| Compound | Symmetry | Method | Result |
|---|---|---|---|
| Y2RuAl3 | R-3m, rhombohedral | DFT (r2SCAN) | unscreened plasma energy of free electrons 4.01 eV; least unscreened plasma energy over polarisations 3.89 eV; lowest plasmon 15.65 eV; plasmonic quality −ε1/ε2 at 633 nm 0.30; sunlight absorbed by an opaque piece 41 %; daylight through a 10 nm film 31 % |
| ZnInSnS4 | Imma, orthorhombic | DFT (r2SCAN) | unscreened plasma energy of free electrons 2.54 eV; least unscreened plasma energy over polarisations 2.21 eV; lowest plasmon 1.03 eV; width of clear window above plasmon 0.49 eV; sunlight absorbed by an opaque piece 75 %; daylight through a 10 nm film 77 % |